formula, space group, method, directionally averaged hole effective mass (harmonic mean) [m₀]
Mg2CdZnS4, I-42m, r²SCAN+D3(BJ), 0.546
MgBeSi2As4, I-4, BEEF-vdW, 0.245